[LAK ΔSCF on r2SCAN geometries] amorphous In-Zn oxide (In:Zn = 1:5), O atom (neighbours Zn at 1.90 Å (which has 4 O), Zn at 1.95 Å (4 O), In at 2.06 Å (5 O); 2.81 Å from the defect) at an O vacancy holding two H (charge 0; as two H on metals; the missing O was bonded to 4 Zn; nearest metals Zn at 1.9 Å, Zn at 1.9 Å, Zn at 2.3 Å, Zn at 2.4 Å and Zn at 3.1 Å) (remark: not checked against measurements; a learned potential made the glass): oxygen 1s core-level binding energy minus its mean value in the film without defects = -0.69 eV
[PBEsol ΔSCF on HSE06 geometries] HfO2/SiO2 on Si0.5Ge0.5(001) strained to Si, O atom (bonded to 3 Hf at 2.00 to 2.22 Å; 4.5 Å into the amorphous HfO2 from the SiO2/HfO2 interface nearest the channel's upper face) in a stack (remark: atoms' shifts narrowly missed their lab check; one small model of the interface; the alloy is an ordered stand-in; a final state kept from drawing electrons into an empty level; includes this model's interface dipole): O 1s XPS chemical shift referenced to the mean line in the interior of the amorphous SiO2 above the channel = -1.02 eV, O 1s binding energy shift due to initial-state effects, relative to the line averaged over the interior of the amorphous SiO2 film on the channel's upper side = 0.23 eV, O 1s CLS, final-state part (ref. mean line inside a-SiO2 on top channel face) = -1.25 eV
[LAK ΔSCF on r2SCAN geometries] amorphous In-Zn oxide (In:Zn = 1:1), random atom, defect-free (remark: not checked against measurements; a learned potential made the glass): mean O 1s binding energy of 56 sites minus that of all O atoms in the defect-free film = -0.01 eV, O 1s chemical shift with respect to the average O 1s binding energy in the defect-free film, lowest of 56 sites = -0.49 eV, highest of 56 site-resolved oxygen 1s binding-energy shifts, with the oxygen mean in the defect-free film taken as zero = 0.50 eV, O 1s ΔBE spread (1σ over 56 sites) = 0.26 eV, average O 1s BE shift for the 3 sites with 2 In and 1 Zn nearest neighbors (vs. the O mean in the defect-free film) = -0.21 eV, average O 1s BE shift for the 20 sites with 2 In and 2 Zn nearest neighbors (vs. the O mean in the defect-free film) = 0.12 eV
[r2SCAN ΔSCF] a-In–Ga–Zn–O with cation ratio In:Ga:Zn = 1:1:4, O atom (neighbours Zn at 1.97 Å (which has 3 O), Ga at 1.97 Å (5 O), Zn at 2.03 Å (4 O), In at 2.19 Å (6 O); 2.66 Å from the defect) at an O vacancy with one H 3.4 Å away (charge -1; as H on metal; the missing O was bonded to 1 Ga and 2 Zn; the metals nearest to the vacant site are Zn at 1.6 Å, Zn at 1.7 Å, Zn at 2.1 Å, Zn at 2.2 Å and Zn at 3.3 Å) (remark: not checked against measurements; a learned potential made the glass; it may ionize in a larger cell; metals trap two of the electrons, and in HSE06 such forms are almost never as stable as charge +1; includes a lasting rearrangement of the glass; without the cell's charged background, about 0.2 eV higher per unit of positive charge): oxygen 1s core-level binding energy minus its mean value in the film without defects = -0.18 eV
[LAK ΔSCF on r2SCAN geometries] amorphous In-Ga-Zn oxide (In:Ga:Zn = 1:3:6), O atom (neighbours Ga at 1.83 Å (which has 4 O), Zn at 1.93 Å (4 O), Zn at 1.93 Å (4 O)), defect-free, quenched sample 7 (remark: not checked against measurements; a learned potential made the glass): oxygen 1s core-level binding energy minus its mean value in the film without defects = -0.09 eV
[r2SCAN ΔSCF] amorphous InGaO_x (In/Ga = 2/1), O atom (neighbours Ga at 1.91 Å (which has 4 O), In at 2.12 Å (5 O), In at 2.21 Å (5 O), In at 2.31 Å (6 O); 2.32 Å from the defect) at an O vacancy (charge 0; the missing O was bonded to 4 In; nearest metals In at 1.7 Å, In at 1.9 Å, In at 2.3 Å, In at 2.4 Å and Ga at 3.5 Å) (remark: not checked against measurements; a learned potential made the glass; it may ionize in a larger cell): oxygen 1s core-level binding energy minus its mean value in the film without defects = 0.12 eV
[PBEsol ΔSCF on HSE06 geometries] SiO2/Si0.75Ge0.25(001) strained to Si, O atom (bonded to 2 Si at 1.57 to 1.75 Å with an angle of 136°; 2.3 Å from the defect's centre; 3.1 Å into the amorphous SiO2 from the interface) at interstitial H (charge -1; 4.5 Å into the amorphous SiO2 from the interface) in a stack (remark: atoms' shifts narrowly missed their lab check; one small model of the interface; the alloy is an ordered stand-in): ΔBE(O 1s) vs. the interior mean of defect-free amorphous SiO2 = -2.54 eV, initial-state term of the O 1s XPS chemical shift, measured from the mean peak position within the amorphous SiO2 layer of the model without the defect = -2.20 eV, final-state relaxation component of the oxygen 1s photoemission shift from the average line inside the amorphous SiO2 before the defect is introduced = -0.34 eV
[r2SCAN ΔSCF] a-In–Ga–Zn–O with cation ratio In:Ga:Zn = 3:1:1, O atom (neighbours In at 2.04 Å (which has 4 O), In at 2.05 Å (6 O), In at 2.10 Å (5 O)), melt-quench model no. 6, without defects (remark: not checked against measurements; a learned potential made the glass): oxygen 1s core-level binding energy minus its mean value in the film without defects = 0.25 eV
[HSE06 ΔSCF] amorphous Al2O3/amorphous SiO2 heterostructure, O atom (bonded to 3 Al at 1.80 to 2.09 Å; 3.9 Å from the defect's centre; 2.7 Å into the amorphous Al2O3 from the interface) at interstitial H (charge +1; 0.1 Å into the amorphous Al2O3 from the interface) in a stack (remark: atoms' shifts narrowly missed their lab check; one small model of the interface; includes a wider rearrangement of the stack): ΔBE(O 1s) vs. the interior mean of defect-free amorphous Al2O3 = 0.59 eV
[r2SCAN ΔSCF on HSE06 geometries] amorphous Al2O3/amorphous In3GaZn2O8 heterostructure, O atom (bonded to 1 H at 1.00 Å and 2 Al at 1.80 to 1.83 Å; bonded to the added H; 2.0 Å into the amorphous Al2O3 from the interface) at an O vacancy with added 2 H (charge +4; 0.3 Å into the amorphous In3GaZn2O8 from the interface) in a stack (remark: atoms' shifts narrowly missed their lab check; one small model of the interface; includes a wider rearrangement of the stack; an unsure alignment; the passivant doesn't stay bonded at the defect; a lower structure may be missing): ΔBE(O 1s) vs. the interior mean of defect-free amorphous Al2O3 = 2.35 eV
[LAK ΔSCF on r2SCAN geometries] orthorhombic Hf0.5Zr0.5O2 between TiN(111) electrodes with 5.6 more O per nm², O atom (bonded to 2 Ti at 2.22 to 2.26 Å, 2 Hf at 2.26 Å and 1 La at 2.44 Å; bonded to the added La; 1.6 Å into the orthorhombic Hf0.5Zr0.5O2 from the electrode's outer plane that the polarization points towards) at La on Ti's site (0.3 Å outside the electrode's outer plane that the polarization points towards) in a stack (remark: atoms' shifts narrowly missed their lab check; one small model of the interface; the oxide has a head-to-head domain wall): change in the same atom's O 1s binding energy on introducing the defect = -0.58 eV
[LAK ΔSCF on r2SCAN geometries] amorphous InGaO_x (In/Ga = 3/1), O atom (neighbours In at 2.07 Å (which has 6 O), In at 2.14 Å (6 O), In at 2.15 Å (5 O), In at 2.61 Å (7 O); 2.58 Å from the defect) at interstitial H (charge -1; as H on metal; nearest metals In at 1.9 Å, In at 1.9 Å, In at 2.4 Å, In at 3.1 Å and In at 3.2 Å) (remark: not checked against measurements; a learned potential made the glass; usually not the lowest form at this charge; without the cell's charged background, about 0.2 eV higher per unit of positive charge): oxygen 1s core-level binding energy minus its mean value in the film without defects = -0.70 eV
[PBEsol ΔSCF on HSE06 geometries] nitrided 4H-SiC/SiO2 stack with (0001) and (000-1) interfaces, O atom (bonded to 3 Si at 1.75 to 1.76 Å; 4.2 Å from the defect's centre; 3.1 Å into the amorphous SiO2 from the interface at the Si face (0001) of 4H-SiC) at an O vacancy (charge +1; spin moment 1 μB; 5.4 Å into the amorphous SiO2 from the interface at the C face (000-1) of 4H-SiC) in a stack (remark: atoms' shifts narrowly missed their lab check; one small model of the interface; the mean of any spin-split line; the carrier is trapped on other atoms nearby; not converged with the cell's size): ΔBE(O 1s) vs. the interior mean of defect-free amorphous SiO2 = 1.76 eV
[HSE06 ΔSCF on r2SCAN geometries] a-In–Ga–Zn–O with cation ratio In:Ga:Zn = 1:2:1, O atom (of a hydroxyl; neighbours Ga at 1.87 Å (which has 4 O), Zn at 2.02 Å (4 O); H at 0.970 Å; 0.97 Å from the defect) at interstitial H (charge +1; as a hydroxyl; nearest metals Ga at 2.5 Å, Zn at 2.5 Å, Zn at 2.6 Å, In at 2.8 Å and Ga at 3.0 Å) (remark: a learned potential made the glass; without the cell's charged background, about 0.2 eV higher per unit of positive charge): oxygen 1s core-level binding energy minus its mean value in the film without defects = 1.57 eV
[r2SCAN ΔSCF] a-HfO2 between two TiN(001) contacts, O atom (bonded to 2 Hf at 2.03 to 2.17 Å and 1 Ti at 2.15 Å; bonded to the added Ti; 4.3 Å into the amorphous HfO2 from the electrode's outer plane) at Ti on Hf's site (2.1 Å into the amorphous HfO2 from the electrode's outer plane) in a stack (remark: atoms' shifts narrowly missed their lab check; one small model of the interface; the stack has a lower, rebuilt form; the shift's zero is unsure by a few tenths of an eV): ΔE_B(O 1s) relative to the mean E_B 3 to 5.5 Å from the metal in amorphous HfO2 without the defect = -0.30 eV
[r2SCAN ΔSCF on HSE06 geometries] SiO2/Si0.5Ge0.5(001) strained to Si, O atom (bonded to 2 Si at 1.62 Å with an angle of 128°; 2.5 Å from the defect's centre; 3.6 Å into the amorphous SiO2 from the interface) at interstitial H (charge 0; spin moment 1 μB; 1.8 Å into the amorphous SiO2 from the interface) in a stack (remark: atoms' shifts narrowly missed their lab check; one small model of the interface; the alloy is an ordered stand-in; the mean of any spin-split line): change in the same atom's O 1s binding energy on introducing the defect = 0.04 eV
[PBEsol ΔSCF on HSE06 geometries] (100)-oriented orthorhombic Hf0.5Zr0.5O2 on amorphous SiO2, O atom (bonded to 2 Hf at 2.14 to 2.30 Å and 2 Zr at 2.21 to 2.33 Å; 4.6 Å from the defect's centre; 2.3 Å into the orthorhombic Hf0.5Zr0.5O2 from the interface) at an O vacancy (charge 0; 1.9 Å into the amorphous SiO2 from the interface) in a stack (remark: atoms' shifts narrowly missed their lab check; one small model of the interface; the alloy is an ordered stand-in): O 1s CLS referenced to the mean line inside the orthorhombic Hf0.5Zr0.5O2 without the defect = 0.08 eV, initial-state effect on the O 1s core-level shift relative to the mean O 1s line of defect-free orthorhombic Hf0.5Zr0.5O2 = 0.10 eV, final-state relaxation contribution to the O 1s binding energy shift relative to the average for atoms inside pristine orthorhombic Hf0.5Zr0.5O2 = -0.02 eV
[r2SCAN ΔSCF on HSE06 geometries] amorphous ZrO2 on amorphous SiO2, O atom (bonded to 3 Zr at 1.97 to 2.17 Å; 3.3 Å from the defect's centre; 1.5 Å into the amorphous ZrO2 from the interface) at an O vacancy (charge 0; 2.8 Å into the amorphous ZrO2 from the interface) in a stack (remark: atoms' shifts narrowly missed their lab check; one small model of the interface; includes a wider rearrangement of the stack; atoms move off their sites): ΔBE(O 1s) vs. the interior mean of defect-free amorphous ZrO2 = 0.06 eV
[r2SCAN ΔSCF on r2SCAN+rVV10 geometries] silylated SiO2 (α-cristobalite, (101) face) with 2.4 –OSi(CH₃)₃ and 2.4 residual OH per nm², O atom (in a molecule with no bond to the surface; bonded to C and Si; one of 4 alike) of intact adsorbed Si(OEt)4, surface concentration Γ = 0.61 nm⁻² (remark: not checked against measurements; one of several forms of this termination): ΔE_B(O 1s) relative to O bound to C and Si in gaseous Si(OC₂H₅)₄ = -0.32 eV, initial-state part of the O 1s shift (relative to O bonded to C and Si in gaseous Si(OEt)4) = 0.33 eV, final-state (screening) part of the O 1s shift (relative to O bonded to C and Si in gaseous Si(OEt)4) = -0.65 eV
[PBEsol ΔSCF on HSE06 geometries] amorphous Al2O3/amorphous InGa3Zn2O8 heterostructure, O atom (bonded to 1 H at 0.97 Å, 1 Al at 1.81 Å, 1 Ga at 2.13 Å and 1 Zn at 2.22 Å; bonded to the added H; 0.3 Å into the amorphous InGa3Zn2O8 from the interface) at interstitial H (charge +1; 0.9 Å into the amorphous InGa3Zn2O8 from the interface) in a stack (remark: atoms' shifts narrowly missed their lab check; one small model of the interface): change in the same atom's O 1s binding energy on introducing the defect = 1.98 eV, initial-state component of the O 1s CLS vs. the same atom in the defect-free cell = 1.53 eV, O 1s ΔBE, final-state part (with defect minus without, same atom) = 0.45 eV
[r2SCAN ΔSCF] amorphous InZnO_x (In/Zn = 2/1), O atom (neighbours In at 2.06 Å (which has 5 O), In at 2.09 Å (6 O), In at 2.15 Å (6 O)), melt-quench model no. 7, without defects (remark: not checked against measurements; a learned potential made the glass): oxygen 1s core-level binding energy minus its mean value in the film without defects = -0.14 eV
[PBEsol ΔSCF on r2SCAN+rVV10 geometries] bare Ta(110), O atom (bonded to H and C, and to 2 Ta of the surface) of intact adsorbed EtOH, coverage 0.81 per nm² (remark: not checked against measurements; at best metastable, as a reacted form is lower): core-level O 1s binding-energy shift (relative to O bonded to H and C in gaseous EtOH, after adding the adsorbate-free surface's work function) = -0.14 eV
[HSE06 ΔSCF on r2SCAN geometries] amorphous In-Ga oxide (In:Ga = 1:2), O atom (neighbours Ga at 1.90 Å (which has 4 O), Ga at 1.97 Å (5 O), In at 2.20 Å (5 O), In at 2.24 Å (6 O); 2.45 Å from the defect) at an O vacancy holding one H (charge +1; as H on metal; the missing O was bonded to 1 In and 2 Ga; nearest metals Ga at 1.7 Å, In at 2.0 Å, Ga at 2.6 Å, Ga at 3.3 Å and In at 3.4 Å) (remark: not checked against measurements; a learned potential made the glass; without the cell's charged background, about 0.2 eV higher per unit of positive charge): oxygen 1s core-level binding energy minus its mean value in the film without defects = 0.64 eV
[HSE06 ΔSCF] amorphous Al2O3/amorphous InGaZn4O7 heterostructure, O atom (bonded to 1 Ga at 1.82 Å, 1 Zn at 1.87 Å and 1 In at 2.11 Å; 3.9 Å from the defect's centre; 4.3 Å into the amorphous InGaZn4O7 from the interface) at C on O's site with added H (charge -1; 1.6 Å into the amorphous InGaZn4O7 from the interface) in a stack (remark: atoms' shifts narrowly missed their lab check; one small model of the interface): ΔBE(O 1s) vs. the interior mean of defect-free amorphous InGaZn4O7 = -0.50 eV